According to CCSD(T)//ωB97X-D3(BJ), the reaction of SiH₃I with SiH₄ to form Si₂H₆ and HI in the gas phase (remark: not checked against measurements) has a Δ_rH(298 K) of 76.8 kJ/mol.